According to RPBE ΔSCF on r²SCAN+rVV10 geometries, a Mo atom (bonded to 5 Cl, and to 3 Rh of the surface) of intact adsorbed MoCl5 on clean (111) surface of rhodium (coverage 1.01 × 10¹⁴ cm⁻²) (remark: its lab check passed, but had no case like this; includes a rearrangement of the slab; its calibration, in a metal, may not carry over; about the mean of a spin-split line; less sure for a transition metal in a compound) has an E_B(Mo 3d5/2) (E_F = 0, calibrated to one experimental line) of 228.60 eV.

According to r²SCAN ΔSCF on r²SCAN+rVV10 geometries, a surface Mo atom (bonded to O and 10 Mo, and to O of the adsorbate; 1.1 Å below the adsorbate-free surface's top heavy atom; one of 2 alike) beside intact adsorbed Si(OEt)4 on O-covered Mo(110) (0.50 ML, threefold sites, 2×1) (coverage 0.89 × 10¹⁴ cm⁻²) (remark: its lab check passed, but had no case like this; at best metastable, as a reacted form is lower) has an E_B(Mo 3d5/2) (E_F = 0, calibrated to one experimental line) of 228.11 eV, a Mo 3d5/2 chemical shift referenced to the substrate's own Mo 3d5/2 line of 0.21 eV, an initial-state term of ΔE_B(Mo 3d5/2) relative to the substrate line of 0.36 eV and a screening component of the substrate-referenced molybdenum 3d5/2 binding-energy shift of -0.15 eV.

At the HSE06 ΔSCF on r²SCAN+rVV10 geometries level, a Mo atom (in F4Mo; bonded to 4 F, and to 2 O of the surface) of reacted MoF6 (split into F4Mo (on Hf and O) and 2 × F (on Hf)) on bare m-HfO2(001) surface (coverage 0.95 × 10¹⁴ cm⁻²) (remark: its lab check passed, but had no case like this; the surface is metastable, as it has a lower form; its calibration, in a metal, may not carry over; other products may be lower; less sure, as electrons probably drifted into a level that the hole pulls down; functionals disagree widely; less sure for a transition metal in a compound) shows a Mo 3d5/2 binding energy (referenced to the vacuum level of the adsorbate-free surface, calibrated to one measured line) of 241.13 eV.

According to RPBE ΔSCF on r²SCAN+rVV10 geometries, a Mo atom (bonded to O and 4 Cl, and to O of the surface) of intact adsorbed MoOCl4 on Ir(111) with one fcc-bound O atom per four top-layer Ir atoms (2×2 periodicity) (coverage 0.98 × 10¹⁴ cm⁻²) (remark: its lab check passed, but had no case like this; its calibration, in a metal, may not carry over; at best metastable, as a reacted form is lower; less sure for a transition metal in a compound) has an E_B(Mo 3d5/2) (E_F = 0, calibrated to one experimental line) of 229.67 eV.

At the r²SCAN ΔSCF on r²SCAN+rVV10 geometries level, a Mo atom (in a molecule with no bond to the surface; bonded to 4 N) of intact adsorbed Mo(NtBu)2(NMe2)2 on β-Si3N4(0001) with 6.0 NH2 and 6.0 NH per nm² (coverage 0.67 per nm²) (remark: its lab check passed, but had no case like this; its calibration, in a metal, may not carry over; less sure for a transition metal in a compound) shows a Mo 3d5/2 binding energy (referenced to the vacuum level of the adsorbate-free surface, calibrated to one measured line) of 234.68 eV.